Simulation summary

1. trigonal Pt2SSe7Ti2 (P3m1, no. 156), neutral Pt monovacancy (site 2 of 2), 36-atom supercell, referenced to the pure elements: r²SCAN+D3(BJ) formation energy 3.49 eV
2. tetragonal Mo6NbTi (P4/mmm, no. 123), neutral Mo-on-Nb antisite, 32-atom supercell, referenced to the pure elements: HSE06 (remark: doubtful: it includes the strain energy of another functional's geometry) formation energy 0.08 eV
3. In4GaAlN6 (R3), neutral In vacancy (site 2 of 2), 24-atom cell, from the pure elements: r²SCAN formation energy 5.90 eV
4. tetragonal CdMgO4Zn2 (I-4, no. 82), neutral Zn-on-Cd antisite, 32-atom supercell, referenced to the pure elements: optB86b-vdW (remark: doubtful: it includes the strain energy of another functional's geometry) formation energy -0.96 eV
5. trigonal GaSn2Ti6 (P31m, no. 157), neutral Sn monovacancy, 27-atom supercell, referenced to the pure elements: SCAN+rVV10 (remark: doubtful: it includes the strain energy of another functional's geometry) formation energy 4.13 eV
6. hexagonal Al3NiY3Zn2 (P-62m, no. 189), neutral interstitial He atom, 27-atom supercell, referenced to the pure elements: PET-OMat-S (machine-learned potential) formation energy 5.73 eV
7. hexagonal Ag6InSn (P-6m2, no. 187), neutral Sn-on-Ag antisite (site 1 of 2), 24-atom supercell, referenced to the pure elements: MACE-MPA-0 (machine-learned potential) formation energy 0.40 eV
8. NbCo4Al5 (P4/mmm), neutral Nb vacancy, 40-atom cell, from the pure elements: r²SCAN formation energy 1.91 eV
9. InGaMgO4 (R3m), neutral Mg-on-Ga antisite, 28-atom cell, from the pure elements: r²SCAN formation energy 0.36 eV
10. trigonal ordered InP0.5As0.5 (P3m1, no. 156), neutral As monovacancy (site 1 of 4), 48-atom supercell, referenced to the pure elements: PET-OMat-S (machine-learned potential) formation energy 2.01 eV
11. tetragonal H4Na2Pd (I4/mmm, no. 139), neutral Pd monovacancy, 28-atom supercell, referenced to the pure elements: r²SCAN formation energy 2.09 eV
12. InCr4NiSe8 (F-43m), neutral Cr vacancy, 28-atom cell, from the pure elements: SevenNet-l3i5 (machine-learned potential) formation energy 1.76 eV